MACE-MPA-0 (machine-learned potential) predicts that the (10-10) facet of PbZnYb (P6<sub>3</sub>mc) (16.3 Å thick film) has a surface energy of 0.83 J/m2. PET-OMAD-S (machine-learned potential) gives the (1 1 0) facet of BiSn<sub>2</sub>Sr<sub>2</sub> (Cmmm) (8.7 Å thick film) a surface energy of 0.52 J/m2. DFT-LDA gives the (1 0 0) facet of HgPb<sub>2</sub>S<sub>3</sub> (C2/m) (18.0 Å thick film) (remark: doubtful: it includes the strain energy of another functional's geometry) a surface energy of 0.46 J/m2. r2SCAN+SOC gives the (11-20) surface of La3ZnIn2 (P-3m1) (8.1 Å film) (remark: doubtful: it includes the strain energy of another functional's geometry) a surface energy of 0.83 J/m2. DFT-LDA gives the (100) surface of FeSb2O6 (P42/mnm) (9.4 Å film) (remark: doubtful: it includes the strain energy of another functional's geometry) a surface energy of 1.30 J/m2. When Au (fcc, Fm-3m) is measured, the mean surface energy is 1.4 J/m². optPBE-vdW gives the (0001) facet of gold (R-3m) (14.3 Å thick film) a surface energy of 0.88 J/m2. r2SCAN meta-GGA predicts that the (010) surface of Sr2HfBiO6 (P21/c) (8.9 Å film) has a surface energy of 0.87 J/m2. HSE06 hybrid DFT gives the (11-20) surface of V2PdAgS4 (P-3m1) (6.2 Å film) (remark: doubtful: it includes the strain energy of another functional's geometry) a surface energy of 1.01 J/m2. DFT (PBEsol) gives the (1 1 0) facet of AlV<sub>3</sub> (P4/mmm) (8.6 Å thick film) a surface energy of 2.52 J/m2. HSE06 hybrid DFT predicts that the (11-20) surface of CaYTeSe (R3m) (8.4 Å film) (remark: doubtful: it includes the strain energy of another functional's geometry) has a surface energy of 0.77 J/m2. HSE06 hybrid DFT predicts that the (1 0 0) facet of Ga<sub>2</sub>Rh<sub>2</sub>Sr (I4/mmm) (4.3 Å thick film) (remark: doubtful: it includes the strain energy of another functional's geometry) has a surface energy of 1.35 J/m2. HSE06 hybrid DFT predicts that the (1 0 0) facet of RhCr (Cmmm) (11.4 Å thick film) (remark: doubtful: it includes the strain energy of another functional's geometry) has a surface energy of 3.09 J/m2. PET-OMat-S (machine-learned potential) predicts that the (10-10) surface of RhCo2NiAl4 (R-3m) (3.5 Å film) has a surface energy of 2.19 J/m2. SevenNet-l3i5 (machine-learned potential) predicts that the (1 0 0) facet of Al<sub>2</sub>Pd<sub>8</sub>Sb (C2/m) (13.2 Å thick film) has a surface energy of 1.52 J/m2. r2SCAN+SOC predicts that the (0 0 1) facet of silver(I) nitrate (P2<sub>1</sub>2<sub>1</sub>2) (10.2 Å thick film) has a surface energy of 0.28 J/m2. r2SCAN+SOC predicts that the (1 0 0) facet of Pt<sub>3</sub>CaP (I4mm) (6.0 Å thick film) has a surface energy of 1.29 J/m2. r2SCAN meta-GGA predicts that the (1 1 0) facet of Al<sub>5</sub>CuIr<sub>4</sub> (P4/mmm) (4.2 Å thick film) has a surface energy of 2.10 J/m2. DFT (PBEsol) gives the (0 0 1) facet of hafnium(IV) nitride (C2/m) (5.4 Å thick film) a surface energy of 1.51 J/m2. DFT (PBEsol) gives the (100) surface of MgAg2GeSe4 (I-4) (11.9 Å film) a surface energy of 0.47 J/m2. HSE06 hybrid DFT predicts that the (0 1 0) facet of ZnNi<sub>2</sub>SrF<sub>8</sub> (Cmmm) (10.5 Å thick film) has a surface energy of 0.37 J/m2. optPBE-vdW gives the (0 0 1) facet of BiLa<sub>2</sub>Te (I4<sub>1</sub>/amd) (9.7 Å thick film) a surface energy of 0.55 J/m2. r2SCAN meta-GGA gives the (1 1 0) facet of Pt<sub>3</sub>Rb<sub>2</sub>S<sub>4</sub> (Fmmm) (8.3 Å thick film) a surface energy of 0.95 J/m2. r2SCAN meta-GGA gives the (0 1 0) facet of V<sub>2</sub>Se<sub>3</sub> (Cm) (5.2 Å thick film) (remark: doubtful: the reference from which the result counts may be unsound) a surface energy of 0.04 J/m2. HSE06 hybrid DFT predicts that the (11-20) facet of InHf<sub>4</sub>MgN<sub>2</sub> (P-6m2) (8.0 Å thick film) (remark: doubtful: it includes the strain energy of another functional's geometry) has a surface energy of 1.86 J/m2. r2SCAN meta-GGA predicts that the (10-10) facet of Sc<sub>2</sub>Se (P6<sub>3</sub>/mmc) (9.2 Å thick film) has a surface energy of 1.16 J/m2. HISS gives the (0 1 0) facet of ordered NiGe<sub>0.25</sub>Si<sub>0.75</sub> (Pmn2<sub>1</sub>) (10.4 Å thick film) (remark: doubtful: it includes the strain energy of another functional's geometry) a surface energy of 2.46 J/m2. HSE06 hybrid DFT gives the (1 1 0) facet of InLa<sub>3</sub>Ge (Fmmm) (11.6 Å thick film) (remark: doubtful: it includes the strain energy of another functional's geometry) a surface energy of 1.05 J/m2. MACE-MPA-0 (machine-learned potential) gives the (11-20) facet of silver aluminium selenide (R-3m) (5.6 Å thick film) a surface energy of 0.36 J/m2. HISS+SOC predicts that the (010) surface of CaLaAgTe3 (P21/m) (4.3 Å film) (remark: doubtful: it includes the strain energy of another functional's geometry) has a surface energy of 0.47 J/m2. r2SCAN meta-GGA predicts that the (1 1 0) facet of CaSr<sub>2</sub>BN<sub>3</sub> (P4/mmm) (5.2 Å thick film) has a surface energy of 0.57 J/m2. r2SCAN+rVV10 gives the (110) surface of Fe5PtPd3Ni (P4mm) (7.5 Å film) (remark: doubtful: it includes the strain energy of another functional's geometry) a surface energy of 2.36 J/m2. r2SCAN meta-GGA predicts that the (0 1 0) facet of ordered In<sub>0.5</sub>Al<sub>0.5</sub>P<sub>0.25</sub>Sb<sub>0.75</sub> (Cm) (6.6 Å thick film) has a surface energy of 0.60 J/m2.